First-principles data

| Crystal | Space group | Theory | Energy of mixing from InAl3P4 and InAl3As4 in the I-42m structure [meV/atom] |
|---|---|---|---|
| monoclinic InAl<sub>3</sub>As<sub>2</sub>P<sub>2</sub> | C2 | r²SCAN | 3.037 |